Simulation summary

When tetragonal HfO₆Ra₂W [I4/mmm] is calculated with HSE06, the computed smallest direct gap is 0.62 eV and the volumetric mass density is 10.49 g/cm³.